{"formula": "the product complex of the gas-phase ligand exchange WO2Cl2 + Si2H6 → WH(O)2Cl + SiH3SiH2Cl", "case": "singlet", "xc": "ωB97X-D3(BJ)", "Si-Cl distance (bond that the reaction forms) [Å]": 2.11, "Si-Cl Mayer bond order (bond that the reaction forms)": 0.94}
{"formula": "zinc-blende InAs", "sg": "F-43m", "case": "Ta on In's site, charge +2, no free-carrier scattering, 1e20 defects/cm³", "xc": "r2SCAN + T-matrix and Boltzmann transport", "remark": "this method missed its lab check on dopants that give free carriers; the defect's scattering is probably a little low; the change in the bonds probably reaches beyond the atoms calculated; the host's gap nearly or wholly closes in this functional", "reduction of the lattice thermal conductivity at 300 K [%]": 44, "added thermal resistivity at 300 K [m K/kW]": 32}
{"formula": "a-In–Ga–Zn–O with cation ratio In:Ga:Zn = 3:1:2", "case": "In atom (bonded to 5 O and 1 H; to 6 O without the defect; 2.32 Å from the defect) at an O vacancy holding two H (charge +2; as one H on metal and a hydroxyl; the missing O was bonded to 4 In; nearest metals In at 2.0 Å, In at 2.2 Å, In at 2.3 Å, In at 2.5 Å and Ga at 3.5 Å)", "xc": "r2SCAN", "remark": "such values missed their lab check, which had only other elements; a learned potential made the glass; includes a lasting rearrangement of the glass", "quadrupole coupling C_Q of ¹¹⁵In [MHz]": -124, "field-gradient asymmetry η": 0.73}
{"formula": "Al2O3/GaN(0001) stack", "case": "O atom (bonded to 3 Al at 1.81 to 1.94 Å; 2.1 Å from the defect's centre; 4.7 Å into the amorphous Al2O3 from the interface at the Ga face (0001) of GaN) at an O vacancy (charge 0; 4.8 Å into the amorphous Al2O3 from the interface at the Ga face (0001) of GaN) in a stack", "xc": "r2SCAN ΔSCF on HSE06 geometries", "remark": "atoms' shifts narrowly missed their lab check; one small model of the interface; the glass has partly ordered", "core-level O 1s binding-energy shift (relative to the same atom without the defect) [eV]": 0.89}
{"formula": "a-In–Ga–Zn–O with cation ratio In:Ga:Zn = 4:2:3", "case": "Zn atom (bonded to 5 O; 3.65 Å from the defect) at an O vacancy (charge +2; the missing O was bonded to 4 In; nearest metals In at 2.3 Å, In at 2.3 Å, In at 2.6 Å, In at 2.6 Å and In at 3.3 Å)", "xc": "r2SCAN", "remark": "such values missed their lab check; a learned potential made the glass", "quadrupole coupling C_Q of ⁶⁷Zn [MHz]": 9.5, "field-gradient asymmetry η": 0.51}
{"formula": "boron at the coherent interface between Rh(111) and Ru(0001)", "case": "interfacial solute density of one atom per 0.75 nm², 1:1 surface cells in coincidence at 0°, ruthenium layer strained by -0.6% and -0.6%", "xc": "r2SCAN", "remark": "this method missed its lab check; an idealized interface, with no sites tried inside the Ru; the host has moments that may be an artifact; the conductor would break within itself first", "Rice-Wang change in the work of separation per solute atom (negative if embrittling) (solute on the Rh fracture surface) [eV]": -0.25, "change in the work of separation per area (solute on the Rh fracture surface) [J/m²]": -0.05}
{"formula": "H-covered Si(001)-2×1", "case": "reaction Si3H8(g) + H* → Si2H5* + SiH4(g) (exchange with a surface group; the molecule's Si atom gives one of its own H atoms to the leaving group, and takes the surface's) at a surface Ge atom next to Ge, 2.36 nm² cell", "xc": "ωB97M-V//r2SCAN+rVV10 with a CCSD(T) cluster correction", "remark": "not checked against measurements", "activation barrier (from the adsorbed state) [eV]": 2.00, "transition-state energy (relative to the separated reactants) [eV]": 1.38, "reverse barrier (from the adsorbed products) [eV]": 2.28, "overall barrier (largest rise from any state to a later one, desorption included) [eV]": 2.00}
{"formula": "amorphous TiO2 surface with 4.1 OH groups per nm² after bis(ethylcyclopentadienyl)ruthenium reacts with O-H* to form O-Ru(EtCp)* and release ethylcyclopentadiene", "case": "H2 adsorbed, 1.46 nm² surface unit cell, gas-phase pressure of 10 Pa", "xc": "transition-state theory on rev-vdW-DF2//r2SCAN+rVV10", "remark": "not checked against measurements; includes a rearrangement of the surface; one patch of a glass that a learned potential made; the adsorbed molecule has a nearly broken bond", "log10 of the equilibrium fractional coverage by the intact molecule, ignoring reactions (250 °C)": -9.1}